Within DFT (r2SCAN), the Ga3Co4Ge(01-12) surface (R3) is found to have a surface formation energy of 1.7 J/m2. Within DFT (r2SCAN), the L12 Zn3Ti(221) surface is found to have a surface formation energy of 1.6 J/m2. Within DFT (r2SCAN), the γ-zirconium monohydride(201) surface (P4_2/mmc) is found to have a surface formation energy of 1.8 J/m2. the Pr2NBr2F(010) surface (Ibam) was studied in r2SCAN+rVV10, where its surface formation energy equals 0.3 J/m2.